compound; case; theory; bond-forming Zn···Br distance [angstrom]; BO_Mayer(Zn–Br) of the forming bond
BBr(CH₂CH₃)₂ + Zn(C₂H₅)₂ → B(CH₂CH₃)₃ + Zn(C₂H₅)Br TS (ligand exchange, gas phase); singlet path; ωB97X-D3(BJ); 2.72; 0.25